According to DFT-HSE06, the arsenic vacancy (V_As) close to the interface of gallium-terminated GaAs(001) with Al2O3 (7.6 Å into the GaAs from interface 1, the upper cation-terminated (001) face of GaAs against Al2O3, at a site bonded to 4 Ga) (remark: one site in one model; a metastable level; this method missed its lab check) has a transition level above valence band of amorphous Al2O3 (+1/0) of 3.47 eV, a transition level below conduction band of amorphous Al2O3 (+1/0) of 1.97 eV, a transition level above valence band of GaAs (0/-1) of 0.60 eV, a transition level below conduction band of GaAs (0/-1) of 0.64 eV, a transition level above valence band of amorphous Al2O3 (0/-1) of 3.33 eV and a transition level below conduction band of amorphous Al2O3 (0/-1) of 2.10 eV. At the DFT-HSE06 level, an O vacancy near the interface of amorphous Al2O3 on bixbyite In2O3(001) (2.5 Å into the bixbyite In2O3 from interface 2, at a site bonded to 4 In) (remark: one site in one model; one charge is only metastable; this method missed its lab check) shows a transition level above valence band of amorphous Al2O3 (+1/0) of 2.36 eV and a transition level below conduction band of amorphous Al2O3 (+1/0) of 3.08 eV. At the DFT-HSE06 level, V_Ga near the interface of an Al2O3 layer on the As-terminated In0.5Ga0.5As(001) surface (2.4 Å into the In0.5Ga0.5As from interface 1, the upper As-terminated (001) face of In0.5Ga0.5As against Al2O3, at a site bonded to 4 As) (remark: one site in one model; one charge is only metastable; includes a wider rearrangement of the stack; the carrier is trapped on other atoms nearby; not converged with the cell's size; this method missed its lab check) shows a transition level above valence band of amorphous Al2O3 (-2/-3) of 4.66 eV and a transition level below conduction band of amorphous Al2O3 (-2/-3) of 0.78 eV. According to TASK, near-interfacial O_i defect in an a-Al2O3/a-SiO2 stack (0.5 Å into the amorphous Al2O3 from interface 2, bonded to 1 O + 1 Si at charge +1, bonded to 1 Al + 1 Si at charge -2) (remark: one site in one model; the defect moves or rebonds away from this site; the same calculation in HSE06 missed its lab check) has a transition level above valence band of amorphous Al2O3 (-1/-2) of 1.36 eV. At the DFT-HSE06 level, hydrogen interstitial near the interface between orthorhombic HfO2(100) and amorphous Al2O3 (1.5 Å into the orthorhombic HfO2 from interface 1, bonded to 1 Hf + 1 O at charge +1, bonded to 2 Hf at charge -1) (remark: one site in one model; a metastable level; the H stays a proton, with its electrons on the stack's own atoms; this method missed its lab check) shows a transition level above valence band of amorphous Al2O3 (0/-1) of 2.28 eV and a transition level below conduction band of amorphous Al2O3 (0/-1) of 3.15 eV. According to DFT-HSE06, N_O defect near the interface between amorphous Al2O3 and the amorphous InGaZn4O7 beneath it (2.3 Å into the amorphous Al2O3 from interface 1, at a site bonded to 4 Al) (remark: one site in one model; a metastable level; includes a wider rearrangement of the stack; not converged with the cell's size; its depth differs with its charge; this method missed its lab check) has a transition level above valence band of amorphous Al2O3 (+2/+1) of 1.53 eV and a transition level below conduction band of amorphous Al2O3 (+2/+1) of 3.91 eV. According to DFT-HSE06, a vacant oxygen site near the boundary between amorphous Al2O3 and the (-201) face of β-phase Ga2O3 (5.0 Å into the amorphous Al2O3 from interface 1, at a site bonded to 3 Al) (remark: one site in one model; one charge is only metastable; a lower structure may be missing; this method missed its lab check) has a transition level above valence band of amorphous Al2O3 (+2/0) of 3.85 eV and a transition level below conduction band of amorphous Al2O3 (+2/0) of 1.59 eV.